Calculated properties

r²SCAN+rVV10 shifted to the HSE06 gap run on monoclinic CuInHfTe₃ (space group No. 11) finished: static index of refraction (electronic only) = 3.91, ion-clamped dielectric constant = 15.3, refractive index at a wavelength of 589 nm = 4.70, Δn (long-wavelength limit) = 0.458, refractive-index anisotropy at 589 nm = 0.594, photon energy hν at the 1 per micron onset of direct absorption = 0.68 eV
r²SCAN run on Sr2GaGe6 (space group C2/m) finished: magnitude of CQ(Ga) = 20.5 MHz, highest pure quadrupole resonance frequency of gallium = 10.2 MHz
r²SCAN run on cubic WFe₃ (space group No. 225) finished: size of the spin moment per tungsten atom with spin-orbit interaction included = 0.44 Bohr magnetons, spin contribution to the total magnetic moment with SOC = 6.43 μB per formula unit
r²SCAN+rVV10 run on monoclinic Ca₃Th₂HfAs₆ (space group No. 12) finished: Vzz at the Th nucleus = 4.20 ×10²¹ V/m², EFG asymmetry parameter η at the Th site = 0.12, magnitude of CQ(Th) = 316 MHz, highest pure quadrupole resonance frequency of thorium = 94.4 MHz, Vzz at the Hf nucleus = -0.71 ×10²¹ V/m², EFG asymmetry parameter η at the Hf site = 0.55
r²SCAN run on tetragonal Ca₂PdPt₃Si₄ (space group No. 115) finished: orbital-resolved DOS at EF for Ca 3d (eV⁻¹ per Ca atom) = 0.36, orbital-resolved DOS at EF for Pd 4d (eV⁻¹ per Pd atom) = 0.35, orbital-resolved DOS at EF for Pt 5d (eV⁻¹ per Pt atom) = 0.28, orbital-resolved DOS at EF for Si 3p (eV⁻¹ per Si atom) = 0.42
r²SCAN run on orthorhombic Hf₃Cu₄Ga₄ (space group No. 71) finished: imaginary dielectric function ε2 (interband only) at 0.5 eV = 46, imaginary dielectric function ε2 (interband only) at 0.75 eV = 41, imaginary dielectric function ε2 (interband only) at 1 eV = 32, imaginary dielectric function ε2 (interband only) at 1.25 eV = 32, imaginary dielectric function ε2 (interband only) at 1.5 eV = 24, imaginary dielectric function ε2 (interband only) at 2 eV = 19
r²SCAN run on orthorhombic VFeCoIr (space group No. 47) finished: orbital-resolved DOS at EF for V 3d (eV⁻¹ per V atom) = 0.65, orbital-resolved DOS at EF for Fe 3d (eV⁻¹ per Fe atom) = 0.51, orbital-resolved DOS at EF for Co 3d (eV⁻¹ per Co atom) = 1.11, orbital-resolved DOS at EF for Ir 5d (eV⁻¹ per Ir atom) = 0.47
r²SCAN run on tetragonal NbPd₉Bi₂ (space group No. 123) finished: mean Bader effective charge QB of Nb = 1.56 e, mean Bader effective charge QB of Pd = -0.30 e, mean Bader effective charge QB of Bi = 0.56 e